Simulation summary

crystal & space group & theory & remark & highest Γ-point phonon frequency [cm^-1] \\
\hline
CuOSY & P4/nmm, No. 129 & PET-OMat-S (machine-learned potential) & without LO-TO splitting & 531 \\